Calculated properties

When Li2VInO4 (space group P2/m) is calculated with SevenNet-0 (machine-learned potential) (remark: without LO-TO splitting), the highest-frequency Γ mode without LO–TO splitting is 507 cm^-1. When Cd4S3Se (space group No. 215) (-1% uniaxial strain along [110]) is calculated with Stillinger-Weber (force field), the volume per atom is 25.4 Å3/atom.